CoSiW (F-43m, cubic) was studied in r2SCAN, where its lowest ω_opt(Γ) (< 0 if imaginary) equals 248.7 cm^-1.
CuNa2S4Sb (I-42m, tetragonal) was studied in r2SCAN, where its volumetric mass density equals 3.075 g cm⁻³, its mean nearest-neighbour (NN) spacing equals 2.432 angstrom, its a-axis length equals 5.469 angstrom, its unit-cell edge length c equals 12.98 angstrom and its mean distance d_avg of the 4 nearest atoms from the Na site equals 2.713 angstrom.
Within sX-LDA, C4H6I2N2Zn (Cmcm) (at 2 GPa) is found to have a theoretical VBM–CBM gap of 4.51 eV.
Within MACE-MPA-0 (machine-learned potential), Mn2NiAl3 (P4/mmm) is found to have an arithmetic mean of the Voigt and Reuss shear moduli of 74.72 GPa, a Hill Young's modulus EH of 189.8 GPa, a C11 of 239.7 GPa, a C12 of 77.61 GPa, a C13 of 115.3 GPa and a C33 of 156.3 GPa.
HfMoSe6Zr (R3, rhombohedral) was studied in rev-vdW-DF2, where its reflectance (589 nm) equals 32.21 %, its n(193 nm) equals 1.721 and its k at 193 nm equals 1.912.
Within LDA, PbS2Sn (Amm2, orthorhombic) (under biaxial strain of +1% in the (001) plane, other dimensions fixed) (remark: doubtful) is found to have a directionally averaged hole effective mass (harmonic mean) of 0.163 m0.
Within rev-vdW-DF2, CdO4Sn3 (P4mm, tetragonal) is found to have a directionally averaged hole effective mass (harmonic mean) of 0.906 m0.
MgMo5Se8 (F-43m) was studied in r2SCAN, where its Hill-averaged Poisson ratio equals 0.365, its longitudinal wave velocity of the polycrystalline aggregate equals 4.900 km s⁻¹, its vt (polycrystal) equals 2.260 km s⁻¹ and its Debye temperature from elastic wave velocities equals 272.3 K.
Co2TaAl (P4/mmm) was studied in r2SCAN, where its volume equals 12.6 Å^3/atom.
Within r2SCAN, As2CdSn (Ama2, orthorhombic) (under biaxial strain of -0.75% in the (001) plane) is found to have a volume of 28.4 Å^3/atom.
As2Br2MoW (P3m1, trigonal) (under biaxial strain of -1% in the (0001) plane) was studied in HSE06+D3(BJ), where its theoretical VBM–CBM gap equals 1.08 eV.
O11Sc2Si4 (P-1, triclinic) (under 6 GPa) was studied in GW (G0W0@HSE06), where its theoretical lowest direct band-gap energy E_dir equals 7.516 eV.
Within SCAN, PbW3 (Pm-3n, cubic) is found to have a N(E) within ~0.2 eV of EF of 0.541 states/eV per atom.
PdSiZr (P-62m, hexagonal) was studied in PET-OMat-S (machine-learned potential), where its heat of formation equals -0.96 eV atom⁻¹.
Within HSE06, Mg2S4Si (P-3m1, trigonal) (-2% uniaxial strain parallel to [11-20]) is found to have a theoretical lowest direct band-gap energy E_dir of 3.405 eV, a directionally averaged hole effective mass (harmonic mean) of 1.118 m0, a strain energy per atom of 1.300 meV/atom and an axial stress under uniaxial loading (tensile positive) of -1.279 GPa.
Within HSE06, AlB2LuO6 (R-3, rhombohedral) is found to have a volume of 9.5 Å^3/atom.
Within PET-OMat-S (machine-learned potential), CoGeRhTi (R3m, rhombohedral) is found to have an arithmetic mean of the Voigt and Reuss shear moduli of 68.95 GPa, a Hill Young's modulus EH of 184.0 GPa, a C11 of 284.4 GPa, a C12 of 140.1 GPa, a C13 of 130.2 GPa and a C33 of 293.8 GPa.
GaMo6Sn (P4/mmm, tetragonal) was studied in rMS-RPBEl, where its N(E) within ~0.2 eV of EF equals 0.848 states/eV per atom.
BiO4Sc (Cmmm, orthorhombic) was studied in HSE06, where its longest O–X distance (X = first-shell neighbor) equals 2.138 angstrom.
F6InP (R-3, rhombohedral) was studied in PBEsol, where its volume equals 14.6 Å^3/atom.
Co4FeV3 (I4/mmm, tetragonal) (under 7.5 GPa) was studied in r2SCAN (remark: doubtful), where its total magnetic moment per atom equals 0.00 μB/atom.
AlGaIr4Mn2 (P4/mmm, tetragonal) was studied in r²SCAN+rVV10, where its N(E) within ~0.2 eV of EF equals 0.557 states/eV per atom, its spin polarisation in the vicinity of the Fermi level equals 87.99 %, its arithmetic mean of the Voigt and Reuss shear moduli equals 114.5 GPa, its Hill Young's modulus EH equals 297.5 GPa, its C11 equals 425.1 GPa and its C12 equals 117.9 GPa.
Within MACE-MPA-0 (machine-learned potential), As4GaIn5P2 (P4mm, tetragonal) (under 3 GPa) is found to have a volume of 21.2 Å^3/atom.
Within AM05, Sc5Sb4Te (I4/m) is found to have a N(E) within ~0.2 eV of EF of 0.277 states/eV per atom.
Within N12, Al3Ga2N4P2Sc (Cm, monoclinic) (under biaxial strain of +1% in the (001) plane) is found to have a theoretical lowest direct band-gap energy E_dir of 0.192 eV.
C6H12N2PdS4 (P-1, triclinic) (under 1.5 GPa) was studied in EV93, where its theoretical VBM–CBM gap equals 2.29 eV.
Within r2SCAN, Gd2Mn2O7 (C2/m) (-1.2% uniaxial strain along [100]) is found to have a total magnetic moment per atom of 1.82 μB/atom.
Within PBEsol, Al3MgRh4 (I4/mmm, tetragonal) is found to have a N(E) within ~0.4 eV of EF of 0.194 states/eV per atom and a ΔE relative to the P4/mmm configuration of 2.799 meV/atom.
Hf4Mo (R-3m, rhombohedral) was studied in SG4, where its lowest ω_opt(Γ) (< 0 if imaginary) equals 73.54 cm^-1.
Cs3I2ORb (Immm, orthorhombic) (under biaxial strain of -1% in the (001) plane) was studied in PBE0, where its theoretical lowest direct band-gap energy E_dir equals 2.654 eV.
Within PBEsol+SOC, TbNiBi (F-43m) is found to have a total magnetic moment per atom of 1.97 μB/atom.
Within PET-OMat-S (machine-learned potential), C2GaHf4Te (P-6m2, hexagonal) is found to have a volume of 17.1 Å^3/atom.